Computed values

Q: What does DFT (r2SCAN) give for a (114)-oriented TaCo₂Al₅ surface [I4/mmm, no. 139] (without spin polarization)?
A: The surface energy per unit area is 2.03 J/m².

Q: What does DFT (r2SCAN) give for a (120)-oriented YMgCu₁₀ surface [Pmmm, no. 47]?
A: The surface energy per unit area is 1.49 J/m².

Task: estimate the DFT (r2SCAN) result for the (100) surface of Sc5C [C2/m].
Answer: surface energy per unit area 1.25 J/m²

Task: estimate the DFT (r2SCAN) result for a (101)-oriented Pt₅Ge₂ surface [P4/mmm, no. 123].
Answer: surface energy per unit area 1.32 J/m²

Task: estimate the DFT (r2SCAN) result for a (10-10)-oriented Zr₅RuSb₃ surface [P6₃/mcm, no. 193].
Answer: surface energy per unit area 0.95 J/m²

Q: What does DFT (r2SCAN) give for a (11-1)-oriented Ba₃Fe₃N₅ surface [P-1, no. 2]?
A: The surface energy per unit area is 0.65 J/m².

Q: What does r²SCAN+rVV10 give for a (20-1)-oriented Pb₂WO₅ surface [C2/m, no. 12]?
A: The surface energy per unit area is 0.53 J/m².

Q: What does r²SCAN+rVV10 give for the (210) surface of Cs2HgTe [Fm-3m] (remark: perhaps lowered by a distortion)?
A: The surface energy per unit area is 0.31 J/m².